Relaxed structures from a DFT study of these cases:
- an N vacancy with added 2 F near the interface of Al2O3 on GaN(0001)
- an N vacancy near the interface of Al2O3 on GaN(0001)

They can include metastable forms and reference structures, such as a clean host or a free molecule. Learned potentials proposed many of the starting structures, and made any amorphous part.

A periodic cell (Al52F2Ga75H4N74O79, net moment 1 μB), relaxed in r2SCAN:
286
Lattice="11.4785 0 0 -0.4415 11.47 0 -0.3313 -0.3754 23.6772" pbc="T T T"
N 0.792 10.111 0.021
N 8.733 2.496 0.087
N 2.555 3.999 0.063
N 11.025 4.749 0.11
N 6.955 8.559 0.145
N 6.535 0.199 0.221
N 0.323 1.694 0.184
N 4.675 6.295 0.183
N 1.637 7.069 0.236
N 3.895 9.378 0.184
N 10.05 7.874 0.26
N 9.152 10.89 0.272
Ga 5.11 1.466 0.677
Ga 2.148 2.197 0.697
Ga 2.531 10.642 0.743
Ga 8.308 0.724 0.847
Ga 10.476 3.007 0.789
Ga 7.249 3.479 0.823
Ga 4.311 4.476 0.777
Ga 1.278 5.224 0.799
Ga 3.399 7.606 0.819
Ga 0.343 8.407 0.829
Ga 5.648 9.878 0.828
Ga 10.962 11.348 0.8
F 7.224 5.39 0.859
Ga 9.862 6.077 0.853
Ga 8.675 9.093 0.898
Ga 6.261 6.996 0.972
N 5.158 1.445 2.666
N 2.097 2.209 2.668
N 10.482 2.97 2.732
N 4.296 4.503 2.734
N 1.209 5.267 2.739
N 9.581 6.013 2.734
N 2.518 10.627 2.705
N 10.938 11.379 2.738
N 8.277 0.689 2.773
N 7.374 3.663 2.76
N 3.397 7.577 2.757
N 0.321 8.336 2.761
N 8.698 9.096 2.814
N 5.627 9.876 2.762
N 6.456 6.863 2.858
Ga 7.786 5.498 3.342
Ga 6.489 0.202 3.381
Ga 3.407 0.937 3.355
Ga 0.345 1.698 3.369
Ga 8.729 2.457 3.429
Ga 5.595 3.203 3.391
Ga 2.53 3.977 3.376
Ga 10.928 4.739 3.407
Ga 4.693 6.285 3.43
Ga 1.638 7.052 3.405
Ga 10.031 7.817 3.414
Ga 3.847 9.369 3.385
Ga 0.777 10.116 3.41
Ga 9.169 10.888 3.412
Ga 6.936 8.628 3.479
N 6.502 0.187 5.327
N 3.406 0.935 5.31
N 0.332 1.692 5.323
N 5.615 3.223 5.331
N 2.519 3.984 5.329
N 10.921 4.749 5.347
N 7.824 5.517 5.302
N 1.64 7.044 5.347
N 10.038 7.806 5.35
N 3.851 9.359 5.332
N 0.764 10.103 5.349
N 8.728 2.461 5.365
N 4.724 6.291 5.359
N 6.949 8.608 5.398
N 9.167 10.882 5.355
Ga 11.373 -0.085 6.002
Ga 8.27 0.674 5.993
Ga 5.165 1.443 5.973
Ga 2.087 2.199 5.985
Ga 10.498 2.961 5.999
Ga 7.388 3.739 5.969
Ga 4.288 4.497 5.961
Ga 1.204 5.262 6
Ga 9.584 6.02 5.976
Ga 6.511 6.799 5.964
Ga 3.402 7.577 5.977
Ga 0.323 8.32 6
Ga 8.733 9.098 6.006
Ga 5.609 9.884 5.993
Ga 2.524 10.629 5.985
N 8.272 0.664 7.94
N 5.158 1.447 7.914
N 2.08 2.196 7.942
N 7.395 3.739 7.918
N 4.298 4.509 7.895
N 9.588 6.018 7.923
N 6.525 6.815 7.906
N 3.406 7.577 7.917
N 0.328 8.309 7.948
N 8.75 9.091 7.946
N 5.612 9.889 7.933
N 2.514 10.626 7.93
N -0.095 -0.1 7.952
N 10.504 2.952 7.951
N 1.2 5.26 7.965
Ga 5.617 3.229 8.524
Ga 2.553 3.977 8.546
Ga 4.751 6.303 8.498
Ga 6.96 8.618 8.53
Ga 6.491 0.207 8.589
Ga 3.407 0.926 8.588
Ga 0.33 1.663 8.628
Ga 8.723 2.45 8.552
Ga 10.889 4.748 8.588
Ga 7.825 5.529 8.569
Ga 1.659 7.055 8.586
Ga 10.049 7.784 8.595
Ga 3.844 9.364 8.556
Ga 0.771 10.08 8.617
Ga 9.178 10.879 8.597
N 4.768 6.323 10.418
N 6.464 0.261 10.541
N 3.387 0.916 10.541
N 8.732 2.45 10.488
N 5.615 3.245 10.454
N 2.592 3.971 10.5
N 7.801 5.532 10.53
N 10.057 7.75 10.545
N 6.973 8.668 10.461
N 3.842 9.373 10.491
N 9.2 10.886 10.54
N 0.326 1.624 10.614
N 10.868 4.742 10.562
N 1.688 7.026 10.567
N 0.786 10.014 10.578
Ga 7.383 3.717 11.046
Ga 1.218 5.211 11
Ga 10.471 2.924 11.14
Ga 4.364 4.562 11.068
Ga 6.497 6.869 11.077
Ga 3.477 7.587 11.096
Ga 8.76 9.107 11.097
Ga 5.617 9.925 11.077
Ga 8.267 0.672 11.193
Ga 5.108 1.526 11.198
Ga 2.101 2.204 11.163
Ga 2.523 10.602 11.202
Ga 9.527 6.017 11.274
Ga 0.328 8.232 11.252
Ga -0.524 11.265 11.3
H 8.308 0.623 12.726
O 1.149 5.007 12.833
O 6.575 7.385 12.841
O 7.316 3.34 12.866
O 4.806 4.804 12.901
O 3.878 7.514 12.897
O 9.069 8.958 12.925
O 5.319 10.006 12.89
O 4.676 2.002 12.99
O 1.835 2.408 12.995
O 10.424 2.989 13.079
O 9.035 6.133 13.131
O -0.254 10.689 13.092
O 2.551 10.819 13.08
O 0.23 7.837 13.157
Al 5.624 3.34 13.74
Al 8.136 7.667 13.659
Al 0.566 3.552 13.773
Al 5.292 8.394 13.807
Al 8.752 2.89 13.862
Al 4.045 6.069 13.915
Al 0.868 6.366 13.917
Al 4.143 10.899 13.965
Al 10.571 9.179 14.065
Al 1.139 11.109 14.28
Al 2.975 2.353 14.374
O 8.692 1.33 14.751
O -0.252 5.231 14.815
O 2.445 6.2 14.762
Al 9.378 5.738 14.893
O 6.971 8.63 14.851
O 5.584 0.466 14.99
O 4.146 3.627 14.965
O 4.247 9.422 14.981
O 8.988 4.025 15.142
O 5.09 6.861 15.068
O 9.674 7.633 15.088
O 3.125 0.717 15.174
O 0.466 0.764 15.161
O 6.673 2.968 15.205
O 0.734 9.603 15.22
O 9.462 10.244 15.216
O 1.456 3.109 15.304
Al 10.19 0.498 15.352
Al 7.062 1.173 15.577
O 7.55 5.952 15.639
Al 7.975 9.646 15.934
Al 6.517 7.325 16.116
Al 7.485 4.22 16.237
Al 4.542 0.849 16.482
Al 2.448 6.509 16.502
Al 0.701 1.981 16.587
Al -0.105 5.081 16.609
O 7.279 11.098 16.563
Al 4.328 3.97 16.681
Al 4.088 9.174 16.668
O 10.384 1.453 16.811
O 9.767 5.828 16.9
O 0.77 6.531 16.902
O 2.615 8.225 16.858
Al 0.993 9.088 16.878
Al 9.643 7.621 16.992
O 7.99 8.274 17.07
O 6.183 1.456 17.192
O 3.854 2.375 17.271
O 5.924 4.525 17.289
O 5.348 8.069 17.34
O 3.246 5.224 17.411
O 10.78 8.916 17.419
O 0.076 3.564 17.458
O 4.005 10.77 17.46
O 8.542 3.809 17.72
Al 9.599 2.448 17.995
Al 7.173 0.386 18.072
O 1.563 1.397 18.095
O 1.569 9.855 18.465
Al 9.121 5.36 18.588
O 8.529 1.199 18.751
Al 3.32 2.317 18.949
O 9.716 7.204 18.954
Al 5.075 7.694 19.044
Al 5.897 4.648 19.072
Al 10.284 9.312 19.095
Al 1.552 -0.017 19.185
Al 0.355 3.474 19.341
O 2.18 3.681 19.343
O 5.924 10.836 19.256
O -0.609 11.021 19.289
O 10.755 4.965 19.361
Al 2.966 5.325 19.375
O 4.694 6.015 19.4
O 3.753 8.822 19.422
O 8.697 10.127 19.359
Al 4.114 10.664 19.358
O 10.629 2.187 19.451
O 7.54 5.253 19.545
O 1.705 6.637 19.474
O 3.422 0.612 19.6
Al 1.95 8.449 19.642
Al 9.898 0.514 19.669
O 4.861 3.311 19.671
Al -0.181 6.657 19.787
O 6.473 8.147 19.923
Al 7.121 9.722 19.867
O 0.115 8.49 20.059
O 1.593 -0.271 21.117
O 6.718 2.034 21.344
O 0.568 3.646 21.279
O 9.022 3.75 21.322
O 3.133 5.115 21.298
Al 7.727 5.181 21.344
O 3.99 10.622 21.324
O 9.347 0.634 21.401
O 3.44 2.293 21.535
Al 5.274 2.959 21.54
O 10.738 6.282 21.516
O 2.035 8.658 21.465
O 5.955 4.812 21.633
O 8.012 7.006 21.588
O 7.237 9.784 21.641
Al 3.18 0.466 21.657
O 4.833 7.645 21.748
O 10.039 9.272 21.727
Al 8.348 2.13 21.842
Al 2.266 3.645 21.847
Al 0.478 9.609 21.751
Al 10.598 4.474 21.887
Al 6.619 8.093 21.858
Al 4.546 5.894 22.005
Al 3.661 9.006 22.004
Al 9.619 7.532 22.098
Al 8.775 10.483 22.128
H -0.034 1.3 22.84
H 6.235 -0.201 22.876
H 1.314 6.719 22.892
F 8.403 5.203 23.022
N 3.072 0.513 23.632
N 5.232 2.851 23.653

A periodic cell (Al52F2Ga75H4N74O79, net moment 1 μB), relaxed in r2SCAN:
286
Lattice="11.4785 0 0 -0.4415 11.47 0 -0.3313 -0.3754 23.6772" pbc="T T T"
N 8.728 2.491 0.096
N 2.531 4.008 0.068
N 10.94 4.804 0.094
N 0.813 10.127 0.056
N 6.542 0.214 0.222
N 0.326 1.715 0.189
N 4.715 6.263 0.171
N 1.664 7.078 0.247
N 6.98 8.602 0.195
N 3.908 9.384 0.19
N 10.066 7.873 0.289
N 9.164 10.907 0.286
F 7.962 5.478 0.504
Ga 5.142 1.506 0.673
Ga 2.154 2.206 0.707
Ga 10.473 3.027 0.777
Ga 7.291 3.551 0.801
Ga 4.303 4.476 0.771
Ga 1.248 5.244 0.788
Ga 3.446 7.592 0.807
Ga 5.662 9.89 0.828
Ga 2.56 10.653 0.763
Ga 10.973 11.365 0.809
Ga 8.31 0.73 0.856
Ga 9.828 6.102 0.929
Ga 6.344 6.958 0.916
Ga 0.376 8.414 0.858
Ga 8.698 9.117 0.915
N 5.187 1.462 2.668
N 2.112 2.216 2.676
N 10.5 2.993 2.725
N 7.396 3.733 2.722
N 4.305 4.504 2.733
N 1.226 5.277 2.734
N 2.548 10.64 2.722
N 10.957 11.393 2.749
N 8.292 0.71 2.78
N 9.639 6.045 2.809
N 6.52 6.812 2.796
N 3.437 7.578 2.752
N 0.36 8.353 2.784
N 8.734 9.109 2.832
N 5.652 9.877 2.767
Ga 6.507 0.207 3.385
Ga 3.434 0.952 3.358
Ga 0.359 1.712 3.373
Ga 8.743 2.486 3.413
Ga 5.62 3.225 3.376
Ga 2.544 3.986 3.375
Ga 10.964 4.749 3.432
Ga 7.849 5.516 3.383
Ga 4.733 6.28 3.407
Ga 1.675 7.056 3.407
Ga 10.074 7.847 3.449
Ga 3.873 9.371 3.386
Ga 0.805 10.137 3.422
Ga 9.188 10.907 3.421
Ga 6.965 8.614 3.451
N 6.522 0.192 5.33
N 3.428 0.946 5.314
N 0.35 1.702 5.327
N 5.644 3.232 5.32
N 2.54 3.992 5.33
N 7.854 5.526 5.323
N 4.757 6.297 5.341
N 3.871 9.364 5.334
N 8.746 2.476 5.353
N 10.949 4.754 5.368
N 1.666 7.049 5.351
N 10.068 7.822 5.377
N 6.971 8.603 5.377
N 0.788 10.116 5.36
N 9.187 10.892 5.363
Ga -0.084 -0.074 6.011
Ga 8.289 0.686 5.989
Ga 5.188 1.452 5.971
Ga 2.107 2.208 5.988
Ga 10.516 2.966 6.008
Ga 7.41 3.746 5.974
Ga 4.312 4.504 5.953
Ga 1.233 5.269 6.013
Ga 9.616 6.031 5.991
Ga 6.533 6.805 5.971
Ga 3.43 7.579 5.974
Ga 0.355 8.332 6.012
Ga 8.75 9.107 6.008
Ga 5.633 9.883 5.984
Ga 2.55 10.638 5.989
N 8.292 0.671 7.935
N 5.178 1.451 7.912
N 2.099 2.201 7.945
N 7.417 3.743 7.917
N 4.315 4.513 7.889
N 9.609 6.024 7.934
N 6.544 6.817 7.909
N 3.427 7.578 7.915
N 8.767 9.096 7.949
N 5.633 9.887 7.926
N 2.536 10.631 7.935
N -0.074 -0.092 7.961
N 10.522 2.954 7.96
N 1.221 5.263 7.977
N 0.351 8.315 7.958
Ga 5.637 3.234 8.518
Ga 4.77 6.305 8.5
Ga 6.979 8.619 8.533
Ga 6.512 0.205 8.579
Ga 3.424 0.933 8.595
Ga 0.354 1.67 8.643
Ga 8.739 2.454 8.556
Ga 2.574 3.977 8.556
Ga 10.908 4.751 8.595
Ga 7.844 5.531 8.573
Ga 1.681 7.059 8.593
Ga 10.069 7.791 8.601
Ga 3.865 9.365 8.556
Ga 0.792 10.087 8.624
Ga 9.196 10.886 8.598
N 5.634 3.248 10.441
N 4.783 6.322 10.418
N 6.487 0.248 10.527
N 3.4 0.922 10.547
N 8.742 2.451 10.49
N 2.607 3.97 10.513
N 7.816 5.531 10.531
N 6.99 8.662 10.462
N 3.857 9.37 10.492
N 9.217 10.888 10.541
N 0.349 1.633 10.634
N 10.879 4.743 10.567
N 1.702 7.029 10.572
N 10.072 7.752 10.551
N 0.801 10.019 10.583
Ga 1.231 5.214 11.002
Ga 10.479 2.925 11.142
Ga 7.394 3.718 11.054
Ga 4.382 4.558 11.069
Ga 6.511 6.864 11.08
Ga 3.492 7.583 11.102
Ga 8.774 9.108 11.099
Ga 5.635 9.917 11.074
Ga 8.282 0.67 11.19
Ga 5.142 1.519 11.182
Ga 2.126 2.209 11.208
Ga 2.539 10.606 11.203
Ga 9.538 6.018 11.28
Ga 0.342 8.237 11.256
Ga -0.509 11.271 11.304
H 8.323 0.629 12.725
O 1.134 5.02 12.832
O 6.583 7.373 12.844
O 7.317 3.35 12.874
O 4.808 4.79 12.9
O 3.88 7.487 12.904
O 9.072 8.96 12.927
O 5.338 9.974 12.888
O 4.763 1.949 12.953
O 1.828 2.44 13.049
O 10.402 2.988 13.079
O 9.028 6.125 13.135
O -0.252 10.706 13.097
O 2.558 10.81 13.081
O 0.229 7.851 13.163
Al 5.606 3.313 13.729
Al 8.142 7.666 13.663
Al 0.515 3.586 13.778
Al 5.294 8.36 13.815
Al 8.735 2.877 13.868
Al 4.032 6.039 13.929
Al 0.852 6.375 13.92
Al 4.158 10.864 13.936
Al 10.573 9.194 14.064
Al 1.14 11.138 14.29
Al 2.856 2.393 14.512
O 8.656 1.32 14.763
O -0.282 5.217 14.791
O 2.425 6.195 14.767
Al 9.342 5.718 14.904
O 6.966 8.604 14.862
O 5.54 0.443 14.994
O 4.096 3.643 14.95
O 4.243 9.398 14.979
O 5.081 6.839 15.078
O 9.662 7.617 15.089
O 3.044 0.719 15.182
O 0.421 0.782 15.169
O 6.626 2.951 15.219
O 8.963 4 15.159
O 0.729 9.63 15.221
O 9.446 10.233 15.216
Al 10.149 0.486 15.363
O 1.351 3.151 15.364
Al 7.019 1.155 15.587
O 7.531 5.927 15.661
Al 7.964 9.624 15.942
Al 6.506 7.303 16.137
Al 7.444 4.198 16.264
Al 4.5 0.809 16.467
Al 2.417 6.48 16.514
Al 0.616 1.968 16.618
Al -0.126 5.021 16.579
O 7.252 11.075 16.557
Al 4.321 3.948 16.685
Al 4.072 9.136 16.668
O 10.337 1.407 16.85
O 9.758 5.799 16.89
O 0.747 6.453 16.919
O 2.578 8.206 16.856
Al 0.992 9.128 16.878
Al 9.655 7.603 16.99
O 7.994 8.257 17.08
O 6.129 1.409 17.206
O 3.759 2.337 17.158
O 5.894 4.487 17.322
O 3.21 5.183 17.406
O 5.337 8.049 17.362
O 10.781 8.92 17.399
O 3.969 10.739 17.449
O -0.038 3.54 17.517
O 8.51 3.79 17.733
Al 9.554 2.433 18.015
Al 7.131 0.335 18.078
O 1.516 1.404 18.111
O 1.546 9.866 18.472
Al 9.092 5.368 18.566
O 8.481 1.167 18.751
Al 3.183 2.271 18.828
O 9.74 7.191 18.913
Al 5.812 4.585 19.142
Al 5.056 7.671 19.077
Al 10.282 9.321 19.075
Al 1.526 -0.021 19.212
O 5.906 10.743 19.249
O 2.091 3.667 19.342
Al 4.08 10.647 19.35
O -0.641 11.041 19.285
Al 0.277 3.47 19.4
Al 2.914 5.301 19.369
O 7.498 5.322 19.443
O 4.622 6 19.385
O 3.728 8.813 19.407
O 8.685 10.098 19.386
O 10.533 2.197 19.518
O 4.715 3.156 19.489
O 10.65 4.94 19.495
O 1.675 6.634 19.467
O 3.367 0.593 19.571
Al 1.928 8.446 19.649
Al 9.84 0.495 19.691
Al -0.187 6.664 19.785
Al 7.113 9.638 19.888
O 6.496 8.04 19.959
O 0.092 8.5 20.047
O 1.558 -0.237 21.14
O 5.838 4.533 21.155
Al 7.593 5.278 21.212
O 6.676 1.91 21.3
Al 5.206 2.829 21.317
O 0.518 3.63 21.323
O 3.117 5.099 21.292
O 3.96 10.634 21.314
O 9.293 0.646 21.422
O 8.266 6.977 21.539
O 2.012 8.691 21.466
O 3.417 2.275 21.553
O 8.828 3.97 21.59
O 10.906 6.343 21.562
Al 3.158 0.464 21.672
O 4.769 7.669 21.713
O 7.263 9.701 21.657
O 10.091 9.328 21.775
Al 0.483 9.647 21.785
Al 8.27 2.145 21.877
Al 2.245 3.643 21.851
Al 10.574 4.564 21.864
Al 4.602 5.858 21.937
Al 6.67 7.979 21.91
Al 3.651 9.012 22.003
Al 9.767 7.573 22.127
Al 8.762 10.482 22.141
F 6.442 6.158 22.454
H -0.026 1.317 22.844
H 6.244 -0.186 22.876
H 1.319 6.733 22.903
N 3.091 0.529 23.65
N 5.273 2.906 23.658

A periodic cell (Al52F2Ga75H4N74O79, charge +1), relaxed in r2SCAN:
286
Lattice="11.4785 0 0 -0.4415 11.47 0 -0.3313 -0.3754 23.6772" pbc="T T T"
N 0.783 10.125 0.026
N 8.724 2.511 0.069
N 5.538 3.308 0.057
N 2.506 4.008 0.089
N 10.935 4.811 0.108
N 4.727 6.301 0.082
N 6.522 0.211 0.247
N 0.314 1.719 0.184
N 1.656 7.082 0.235
N 6.97 8.582 0.183
N 3.887 9.406 0.196
N 10.031 7.867 0.297
N 9.141 10.92 0.271
F 7.861 5.561 0.412
Ga 5.125 1.505 0.686
Ga 2.137 2.21 0.715
Ga 2.531 10.667 0.738
Ga 8.292 0.759 0.833
Ga 10.45 3.029 0.76
Ga 7.279 3.549 0.763
Ga 4.27 4.548 0.76
Ga 1.23 5.256 0.793
Ga 3.451 7.603 0.776
Ga 0.354 8.412 0.828
Ga 5.645 9.889 0.825
Ga 10.952 11.369 0.788
Ga 9.797 6.096 0.915
Ga 6.329 6.938 0.867
Ga 8.68 9.131 0.91
N 5.167 1.472 2.674
N 2.098 2.225 2.678
N 10.488 3 2.715
N 7.382 3.75 2.688
N 4.282 4.535 2.725
N 1.209 5.29 2.735
N 3.422 7.589 2.73
N 2.527 10.653 2.703
N 10.941 11.4 2.731
N 8.278 0.723 2.767
N 9.611 6.046 2.791
N 6.5 6.821 2.759
N 0.342 8.359 2.76
N 8.716 9.12 2.821
N 5.638 9.884 2.761
Ga 5.601 3.245 3.349
Ga 6.496 0.217 3.371
Ga 3.416 0.959 3.354
Ga 0.342 1.718 3.361
Ga 8.728 2.499 3.39
Ga 2.529 4 3.367
Ga 10.946 4.755 3.417
Ga 7.822 5.527 3.364
Ga 4.719 6.303 3.394
Ga 1.663 7.071 3.391
Ga 10.058 7.854 3.425
Ga 6.947 8.617 3.431
Ga 3.853 9.383 3.364
Ga 0.787 10.143 3.403
Ga 9.172 10.921 3.405
N 6.51 0.202 5.315
N 3.414 0.955 5.306
N 0.337 1.71 5.314
N 8.732 2.49 5.331
N 5.63 3.247 5.296
N 2.527 4.002 5.319
N 7.838 5.538 5.303
N 4.745 6.313 5.327
N 1.656 7.061 5.335
N 3.857 9.375 5.314
N 0.776 10.125 5.342
N 9.177 10.902 5.346
N 10.936 4.765 5.351
N 10.056 7.83 5.354
N 6.959 8.61 5.357
Ga 4.3 4.518 5.935
Ga 11.385 -0.066 5.997
Ga 8.279 0.697 5.968
Ga 5.176 1.464 5.952
Ga 2.093 2.217 5.978
Ga 10.504 2.975 5.99
Ga 7.395 3.756 5.954
Ga 1.22 5.281 5.997
Ga 9.603 6.042 5.971
Ga 6.519 6.816 5.959
Ga 3.419 7.593 5.963
Ga 0.343 8.342 5.996
Ga 8.738 9.116 5.987
Ga 5.62 9.891 5.965
Ga 2.538 10.646 5.978
N -0.077 -0.085 7.948
N 8.288 0.679 7.912
N 5.169 1.462 7.893
N 2.091 2.21 7.932
N 10.517 2.962 7.94
N 7.408 3.752 7.894
N 4.305 4.524 7.869
N 9.604 6.034 7.912
N 6.534 6.827 7.894
N 3.421 7.59 7.905
N 0.346 8.326 7.941
N 8.761 9.103 7.926
N 5.624 9.892 7.905
N 2.532 10.639 7.922
N 1.214 5.274 7.959
Ga 8.732 2.463 8.532
Ga 5.627 3.246 8.5
Ga 2.566 3.986 8.543
Ga 7.838 5.541 8.549
Ga 4.76 6.311 8.491
Ga 6.973 8.63 8.517
Ga 6.506 0.212 8.553
Ga 3.417 0.942 8.584
Ga 0.348 1.678 8.632
Ga 10.902 4.76 8.575
Ga 1.674 7.07 8.581
Ga 10.064 7.801 8.585
Ga 3.859 9.377 8.552
Ga 0.791 10.096 8.615
Ga 9.192 10.891 8.579
N 5.625 3.262 10.42
N 4.774 6.324 10.412
N 6.989 8.672 10.446
N 6.486 0.25 10.494
N 3.396 0.932 10.536
N 8.738 2.46 10.461
N 2.597 3.978 10.497
N 10.878 4.75 10.545
N 7.816 5.544 10.501
N 10.075 7.763 10.534
N 3.856 9.383 10.493
N 9.218 10.891 10.521
N 0.348 1.64 10.624
N 1.7 7.039 10.557
N 0.811 10.028 10.575
Ga 7.39 3.731 11.022
Ga 1.226 5.225 10.991
Ga 10.472 2.932 11.124
Ga 4.369 4.56 11.067
Ga 6.508 6.871 11.05
Ga 3.49 7.593 11.096
Ga 8.774 9.115 11.09
Ga 5.638 9.928 11.067
Ga 8.279 0.678 11.158
Ga 5.15 1.522 11.152
Ga 2.125 2.221 11.208
Ga 0.344 8.248 11.248
Ga 2.544 10.624 11.217
Ga 9.539 6.026 11.252
Ga -0.509 11.273 11.289
H 8.308 0.627 12.687
O 7.309 3.389 12.835
O 1.127 5.037 12.82
O 6.569 7.36 12.818
O 4.809 1.902 12.927
O 4.736 4.751 12.923
O 3.876 7.504 12.901
O 9.069 8.946 12.919
O 5.359 9.989 12.889
O 1.842 2.473 13.05
O 10.388 2.996 13.054
O 9.038 6.128 13.106
O -0.242 10.679 13.071
O 2.58 10.853 13.113
O 0.245 7.856 13.155
Al 8.127 7.645 13.633
Al 5.588 3.283 13.713
Al 8.704 2.872 13.839
Al 0.497 3.6 13.759
Al 5.305 8.364 13.812
Al 4.029 6.058 13.923
Al 0.868 6.384 13.923
Al 4.196 10.877 13.948
Al 10.582 9.182 14.055
Al 1.14 11.143 14.286
Al 2.809 2.422 14.555
O 8.629 1.288 14.688
O -0.283 5.232 14.778
O 2.439 6.185 14.778
O 6.98 8.575 14.835
Al 9.372 5.724 14.863
O 5.471 0.498 15.049
O 4.118 3.562 15.04
O 4.285 9.408 14.995
O 0.415 0.813 15.061
O 6.68 2.926 15.134
O 8.994 3.999 15.129
O 5.092 6.833 15.07
O 9.698 7.604 15.088
O 0.731 9.647 15.228
O 9.46 10.234 15.203
Al 10.152 0.498 15.258
O 2.99 0.797 15.288
O 1.317 3.199 15.366
Al 7.011 1.147 15.555
O 7.551 5.935 15.597
Al 7.979 9.601 15.9
Al 7.466 4.205 16.135
Al 6.516 7.294 16.131
O 7.146 11.006 16.448
Al 4.454 0.87 16.535
Al 2.446 6.491 16.53
Al 0.612 1.939 16.573
Al -0.103 4.991 16.563
O 10.319 1.489 16.688
Al 4.097 9.148 16.69
Al 4.332 3.962 16.77
O 9.76 5.765 16.915
O 0.777 6.41 16.915
O 2.588 8.223 16.851
Al 1.008 9.153 16.887
Al 9.67 7.585 16.976
O 8.008 8.24 17.055
O 6.219 1.478 17.241
O 5.986 4.37 17.27
O 3.841 2.38 17.405
O 5.335 8.002 17.379
O 10.807 8.879 17.421
O -0.057 3.528 17.523
O 3.309 5.27 17.479
O 4.003 10.764 17.47
O 8.389 3.709 17.722
Al 7.16 0.253 17.998
O 1.395 1.307 18.024
Al 9.583 2.394 17.959
O 8.614 0.977 18.535
O 1.564 9.86 18.487
Al 9.152 5.387 18.602
Al 6.654 3.722 18.822
O 9.738 7.184 18.957
Al 5.061 7.631 19.107
Al 10.289 9.288 19.094
Al 1.524 -0.003 19.177
Al 3.527 2.381 19.161
O 5.928 10.761 19.242
O -0.631 10.991 19.337
Al 0.323 3.412 19.371
O 2.19 3.642 19.372
Al 2.908 5.346 19.423
O 3.755 8.834 19.425
O 8.693 10.031 19.39
Al 4.101 10.655 19.369
O 10.523 2.175 19.483
O 10.695 4.918 19.498
O 7.574 5.251 19.461
O 1.633 6.643 19.478
O 3.391 0.617 19.593
Al 9.86 0.466 19.664
O 5.102 3.162 19.703
Al 1.95 8.449 19.657
O 4.467 6.143 19.762
Al -0.187 6.659 19.824
F 7.672 2.752 19.937
Al 7.112 9.641 19.878
O 6.509 8.044 19.971
O 0.102 8.506 20.098
O 1.578 -0.254 21.136
Al 7.584 5.201 21.214
O 0.492 3.584 21.32
O 3.976 10.643 21.324
O 9.229 0.644 21.361
O 2.985 5.097 21.37
O 3.422 2.32 21.487
O 2.036 8.667 21.477
Al 5.272 2.942 21.633
O 10.758 6.332 21.56
Al 3.171 0.472 21.653
O 8.836 3.995 21.693
O 5.934 4.757 21.697
Al 4.51 5.924 21.721
Al 0.464 9.612 21.742
O 7.23 9.737 21.653
O 6.49 1.73 21.766
Al 8.167 2.146 21.761
O 7.982 6.851 21.799
O 4.848 7.716 21.824
O 10.003 9.262 21.773
Al 2.194 3.627 21.88
Al 10.554 4.532 21.87
Al 6.612 8.074 21.919
Al 3.66 9.036 22.014
Al 9.607 7.532 22.143
Al 8.739 10.498 22.122
H -0.029 1.329 22.839
H 6.219 -0.109 22.901
H 1.325 6.724 22.892
N 3.077 0.552 23.637
